DFT results

r2SCAN + Landauer transport run on S segregated to the Σ3 (111)[11̄0] symmetric tilt GB in body-centred cubic Mo, interstitial, 1.45 solute atoms per nm² (remark: this method missed its lab check on pure metals' clean boundaries; may not be converged) finished: solute contribution to the specific grain boundary resistance = 0.055 fΩ m², specific resistance (resistance × area) = 0.841 fΩ m², 1 − T̄ (T̄ = mean electron transmission probability) = 50.5 %, areal Landauer conductance = 0.5997 ×10¹⁵ S/m²